DFT results

r2SCAN meta-GGA predicts that tetragonal Al₂CoCuMo₂Pt₂ (space group P4̄m2) (remark: doubtful: a missing or small moment may come from starting with too little spin, or none) has a mean density of states in a window of roughly ±0.2 eV centred on E_F of 0.976 states/eV per atom.

r2SCAN meta-GGA gives tetragonal HgPbTe₃Zn (space group I4mm) (under 4 GPa pressure) a V/N of 27.1 Å³ per atom.